At the PBE level, the neutral V_Mg defect (site 1 of 2) in triclinic Mg2ZnO3 [P-1] (24-atom cell, from the pure elements) (remark: doubtful: it includes the strain energy of another functional's geometry) shows a defect formation energy of 7.55 eV. According to PBEsol, a neutral N vacancy (next to 4 Ga) in Ga3AlN4 [Amm2] (32-atom cell, from the pure elements) has a defect formation energy of 3.72 eV. At the r2SCAN level, the neutral V_Ta defect in a sheet of tantalum disulfide (TaS2) (36-atom cell, Ta-rich) (remark: doubtful) shows a defect formation energy of 3.27 eV. At the LDA level, the neutral H_i defect in trigonal In3AlGa2P3As3 [P31m] (36-atom cell, from the pure elements) (remark: doubtful: it includes the strain energy of another functional's geometry) shows a defect formation energy of 0.87 eV.